{"compound": "ordered In0.25Ga0.75Te", "space_group": "P3m1", "system": "biaxially strained by +2% in the (0001) plane", "method": "HSE03", "remark": "doubtful: the step to a band edge, which was taken from another method's bands, may not hold here", "computed gap between filled and empty levels [eV]": 0.129}
{"compound": "SiGe", "space_group": "P3m1", "system": "As substituting for Ge (site 2 of 6), 1 in 18", "method": "DFT-LDA", "computed gap between filled and empty levels [eV]": 0.000}
{"compound": "Ge5Si", "space_group": "P63mc", "method": "r2SCAN meta-GGA", "computed gap between filled and empty levels [eV]": 0.163}
{"compound": "ordered Li3OCl0.5Br0.5", "space_group": "P4/mmm", "system": "Ni at the Li position (NiLi) (site 2 of 3), 1/18 substitution", "method": "PBE0", "computed gap between filled and empty levels [eV]": 4.035, "net spin moment of the cell [μB]": 1, "largest spin moment on one atom [μB]": 0.819}
{"compound": "PNbS4", "space_group": "I-4", "system": "W at the Nb position (WNb), 1/8 substitution", "method": "r2SCAN+D3(BJ)-ATM", "computed gap between filled and empty levels [eV]": 0.000}
{"compound": "HgAl2S4", "space_group": "I41/amd", "system": "Bi substituting for Hg, 1 in 4", "method": "MS2", "computed gap between filled and empty levels [eV]": 0.000}
{"compound": "ZrTe5", "space_group": "Cmcm", "system": "W at the Zr position (WZr), 1/6 substitution", "method": "vdW-DF-cx", "remark": "doubtful: the moment doesn't fit the electron count, so bands are partly filled on this k-mesh", "computed gap between filled and empty levels [eV]": 0.000}
{"compound": "MgSn3O4", "space_group": "Pmm2", "system": "neutral O vacancy (VO) (next to 2 Mg and 2 Sn), cell size N_atoms = 32", "method": "PBEsol+D3(BJ)", "computed gap between filled and empty levels [eV]": 0.000}